Computed values

When La4PdPtN4 (space group Cmmm) is calculated with vdW-DF3-opt1 (remark: doubtful: it includes the strain energy of another functional's geometry), the mixing energy relative to La2PtN2 and La2PdN2 in the I4/mmm structure is -0.988 meV per atom.